r2SCAN+U run on ZnMnFeF6 (#102) finished: net magnetization = 0.00 Bohr magnetons per atom
r²SCAN run on Co3Be2B4 (#191) finished: volume = 7.5 Å3/atom
HSE06 run on CrGe2O6 (#31) finished: bandgap calculated with the HSE06 hybrid functional = 1.22 eV
r2SCAN+U run on Sr5La2V2O11 (#139) finished: crystallographic density Dx = 5.52 g/cm^3, signed distance to the hull of all other phases (positive above) = 28 meV per atom